Computed values

formula	symmetry	case	method	remark	result
α-Al2O3	R-3c	Zr on Al's site next to interstitial H, charge 0	r²SCAN	-	Bader charge of O (mean over 3 atoms 1.9 Å from the defect's centre) -1.56 e; Bader charge of Al (one atom 2.7 Å from the defect's centre) 2.51 e; Bader charge of O (mean over 3 atoms 2.7 Å from the defect's centre) -1.67 e; Bader charge of O (mean over 3 atoms 2.9 Å from the defect's centre) -1.61 e; Bader charge of Al (one atom 2.9 Å from the defect's centre) 2.51 e; Bader charge of Al (mean over 3 atoms 3.0 Å from the defect's centre) 2.51 e
gas-phase adduct of NbCl5 with H2O2 preceding protonolysis to Nb(OOH)Cl4 and HCl	-	in the singlet electronic state	PW6B95-D3(BJ)//ωB97X-D3(BJ)	not checked against measurements	enthalpy at 298 K relative to the separated reactants -58.8 kJ/mol
diamond-cubic Ge	-	substitutional S dopant, 1 × 10²⁰ cm⁻³ defects in the +1 charge state, 1 unpaired electron each, excluding scattering by free carriers	PBEsol (partly with r2SCAN force constants) + T-matrix and Boltzmann transport	the same calculation in r2SCAN missed its lab check on dopants that give free carriers; leaves out scattering by the defect's spin or reorientation; from a small supercell, whose images affect the defect strongly; the host's gap nearly or wholly closes in this functional; sensitive to a small gap between the defect's levels	mean phonon-defect scattering rate from the force-constant change alone (0.5 THz) 0.11 ns⁻¹; mean phonon-defect scattering rate from the force-constant change alone (1 THz) 2.1 ns⁻¹; mean phonon-defect scattering rate from the force-constant change alone (1.5 THz) 20 ns⁻¹; mean phonon-defect scattering rate from the force-constant change alone (2 THz) 46 ns⁻¹; mean phonon-defect scattering rate from the force-constant change alone (3 THz) 24 ns⁻¹; mean phonon-defect scattering rate from the force-constant change alone (4 THz) 170 ns⁻¹
Ce(C<sub>4</sub>H<sub>4</sub>O<sub>6</sub>)(H<sub>2</sub>O)<sub>6</sub>⁺ (aq)	-	dodecahedral, doublet, ligand bound by 2 carboxyl O, protonated at alcohol O ×2; ligand, in any protonation state: L-tartrate	B3LYP-D4/C-PCM with no outer waters	-	shortest bond length from Ce to the ligand's carboxyl O 2.442 Å; longest bond length from Ce to the ligand's carboxyl O 2.473 Å; shortest bond length from Ce to water 2.575 Å; longest bond length from Ce to water 2.605 Å
dissociation step H<sub>2</sub>(a) → 2 H(a) on Ru(0001) bearing an adlayer of 1.3 EtCp per square nanometre	-	surface cell area 1.59 nm²	rev-vdW-DF2	-	H-H distance in the transition state (breaking bond) 1.14 Å; magnitude of the transition state's imaginary frequency (rigid slab) 696 cm-1; net Bader charge on the adsorbate in the transition state -0.14 e; zero-point correction to the forward barrier -0.06 eV
Ni2 cluster on H-terminated Si(111) (one H per top Si atom)	-	lowest-energy configuration found, surface reaction allowed	rev-vdW-DF2	the same calculation in r2SCAN+rVV10 missed its lab check; it reacts with the surface, and a lower structure may well be missing; the program warned about an electronic state	binding energy per atom against free atoms (positive if bound) 3.83 eV
gaseous HfO	-	name: hafnium monoxide	ωB97M-V//ωB97X-D3(BJ)	not checked against measurements; includes a large, rough spin-orbit shift	vertical electron affinity 0.46 eV; adiabatic electron affinity 0.52 eV; anion vertical detachment energy 0.63 eV
AlN(0001), with NH2 on three in four of the top Al atoms and NH3 on the rest	-	reaction Hacac → C5H7O2* + H* (Hacac = acetylacetone (enol)), 1.00 nm² cell	ωB97M-V//r2SCAN+rVV10	r2SCAN+rVV10 missed its lab check on barriers; from a constrained structure, not a true saddle; the polar slab has an unscreened field	activation barrier (from the adsorbed state) 0.55 eV; transition-state energy (relative to the separated reactants) -0.14 eV